Formula; Method; Remark; Result
34.2Ga2O3–40.3SiO2–25.5ZnO glass (mol%); r2SCAN+rVV10; a learned potential made the glass; "density 4.237 g/cm³; Young's modulus 91.2 GPa; mean coordination of the cations 4.32; mean bond length 1.836 Å; formation energy -2.25 eV/atom"
63.3SiO2–13Al2O3–23.7MgO glass (mol%); r2SCAN with HSE06's shift; a learned potential made the glass; "computed Tauc gap 6.29 eV; refractive index at 633 nm 1.550"
Si0.73Al0.27O1.356N0.339 glass; r2SCAN with HSE06's shift; a learned potential made the glass; "computed Tauc gap 5.97 eV; refractive index at 633 nm 1.633"
amorphous Si61B39 oxide; r2SCAN; a learned potential made the glass; static dielectric constant 3.75
Hf0.62Sr0.38O0.81N0.54 glass; r2SCAN; a learned potential made the glass; static dielectric constant 18.4
55SnO2–45ZnO glass (mol%); r2SCAN with HSE06's shift; a learned potential made the glass; refractive index at 633 nm 2.088
amorphous Sn67In25Ga8 oxide; r2SCAN with HSE06's shift; a learned potential made the glass; "computed Tauc gap 2.17 eV; refractive index at 633 nm 2.094"
amorphous Ta66Hf17Ti17 oxide; r2SCAN+rVV10; a learned potential made the glass; "density 7.350 g/cm³; Young's modulus 103 GPa; mean coordination of the cations 5.81; mean bond length 1.986 Å; formation energy -3.16 eV/atom"